{"compound": "gas-phase dissociative electron attachment e⁻ + BCl2(OEt) → BCl(OEt) + Cl⁻", "method": "B2GP-PLYP-D3(BJ)//ωB97X-D3(BJ)", "remark": "not checked against measurements", "thermodynamic threshold energy at 0 K [eV]": 1.56}
{"compound": "O⁻ + Ge(OH)⁺ ion-pair channel of gas-phase GeO(OH) under electron impact", "method": "ωB97M-V//ωB97X-D3(BJ)", "remark": "not checked against measurements", "thermodynamic threshold energy at 0 K [eV]": 9.34}